According to r2SCAN, the point defect Va$_{Pt}^{0}$ in InPt$_5$P (No. 123) (under Pt-rich growth conditions, 1a site at x = 0, y = 0, z = 0) has an unrelaxed defect formation energy of 0.87 eV and a change in total magnetization of 0.0 μ_B. According to r2SCAN+rVV10 with HSE06 band edges, Te on Ga's site in defect chalcopyrite ZnGa2Te4 (I-4) (site 2c at 0 0.5 0.25) has a (2−/3−) level relative to the valence band maximum of 1.74 eV and a (2−/3−) level's depth below the conduction band minimum of 0.06 eV.